Calculated properties

| compound | space group | system | method | remark | magnetic moment per atom [μB/atom] |
|---|---|---|---|---|---|
| tetragonal Fe₂YGeSi | I4mm | biaxial ε_∥ = +0.75%, (001) plane | mBEEF | doubtful: it relaxed to a cell whose proportions differ from the given one's by over 8% | 1.0 |
| Cs2VMnF6 | Fm-3m | on the lattice of Rb2VMnF6 | GGA-PBEsol | - | 0.2 |
| Fe2Co3Ni | C2/m | - | SOGGA11 | - | 1.8 |
| tetragonal Al₄Co₅Ge | P4/mmm | - | DFT-LDA | - | 0.1 |
| Na2MnO2 | P-3m1 | - | DFT-LDA | - | 0.8 |
| trigonal V₂HfS₄Se₂ | P3̄m1 | using the TiV₂S₄Se₂ cell parameters | HSE | - | 0.2 |
| rhombohedral AlRuBiLaO₆ | R3 | - | rev-vdW-DF2 | - | 0.1 |
| orthorhombic Sn₃FeRe₂ | Cmmm | - | DFT-LDA | - | 0.3 |